First-principles data

At the r2SCAN level, FeAl [Pm-3m] shows a net magnetic moment μ of 0.95 μB/atom. According to LDA, a neutral S-on-Se antisite (site 2 of 2) in a sheet of Mo3S4Se2 (27-atom cell) (remark: doubtful) has a conduction band minimum below the vacuum level of 4.03 eV. According to HSE06, zinc-blende CdO(110) surface (7.3-Å-thick slab) has a calculated band gap of 1.75 eV. Experiment gives CdO (Fm-3m) an optical gap of 2.3 eV (undoped). At the PBE0@PBE level, NaC(110) surface [#142] (7.1-Å-thick slab) shows a conduction band minimum below the vacuum level of 0.94 eV. At the PBEsol level, ZrSnS$_4$(110) surface [#74] (5.1-Å-thick slab) shows an IP of 5.98 eV. At the PET-OMat-S (machine-learned potential) level, LaFeSi(100) surface [#129] (8.1-Å-thick slab) shows a γ$_{surf}$ of 1.21 J m⁻². At the LDA level, a Cd-for-In substitution (Cd$_{In}$) in alpha′-Ag$_3$In (on 1 of 8 sublattice sites) (remark: doubtful: it includes the strain energy of another functional's geometry) shows a substitutional energy of -0.15 eV. At the r2SCAN+D4 level, a neutral O vacancy in MgO [Fm-3m] (32-atom cell, Mg-rich) shows a defect formation enthalpy ΔH$_f$ of 1.50 eV. At the PBEsol level, ordered Al$_{0.75}$Ga$_{0.25}$P$_{0.25}$As$_{0.5}$Sb$_{0.25}$ [#8] shows a hole effective mass m$_h$* harmonically averaged over directions of 0.190 m₀, a Voigt–Reuss–Hill shear modulus of 38.39 GPa, a modulus of elasticity (Hill average) of 97.13 GPa, a highest zone-center phonon frequency of the computed cell of 383.9 cm⁻¹ and an energy relative to the composition-weighted average of Ga$_4$PAs$_2$Sb and Al$_4$PAs$_2$Sb in their Cm forms of 1.830 meV per atom. At the LDA level, a nanosheet of Janus PtSSe (2 layers thick) (remark: doubtful) shows an IP of 5.87 eV. At the PW91 level, a neutral Cu-on-Al antisite (Cu$_{Al}$) (next to 12 Al) in CuAl$_7$ [#65] (32-atom host supercell, Cu-rich regime) (remark: doubtful: it includes the strain energy of another functional's geometry) shows a defect formation enthalpy ΔH$_f$ of -0.10 eV. At the HSE06@PBE level, hexagonal K$_3$Sb(0001) surface (21.4-Å-thick slab) shows a calculated E$_g$^dir of 1.031 eV. As measured, K3Sb (hexagonal, P63/mmc) has a band gap of 1.1 eV (n-type photocathode). According to r2SCAN, HfNi$_2$Si$_2$(100) surface [#139] (7.4-Å-thick slab) has a γ$_{surf}$ of 2.44 J m⁻². At the r2SCAN level, Ti$_3$VO$_8$ [#8] (remark: doubtful: it includes the strain energy of another functional's geometry) shows a formation energy from the elements of -3.13 eV atom⁻¹. According to PBE, HfTiNbN$_3$ [#107] has a DOS within ~0.4 eV of E$_F$ of 0.354 states/eV per atom. At the SCAN level, a nanosheet of ordered Sb$_2$Se$_{1.5}$Te$_{1.5}$ (remark: doubtful) shows a conduction band minimum below the vacuum level of 4.41 eV.